| compound | symmetry | functional | result |
|---|---|---|---|
| LaRu2AsN | Cmcm | r2SCAN meta-GGA | bare intraband plasma frequency ħω_p 3.38 eV; smallest principal value of unscreened ħω_p 2.78 eV; lowest plasmon energy ħω_pl 15.28 eV; total solar absorptance of an opaque surface 45 %; visible light transmittance of a 10 nm film 23 %; hyperbolic bandwidth 0.00 eV |
| La2Ag2Au3 | Cmcm | r2SCAN meta-GGA | bare intraband plasma frequency ħω_p 3.23 eV; smallest principal value of unscreened ħω_p 2.95 eV; lowest plasmon energy ħω_pl 9.60 eV; plasmonic quality factor −ε1/ε2 at 633 nm 0.57; total solar absorptance of an opaque surface 39 %; visible light transmittance of a 10 nm film 36 % |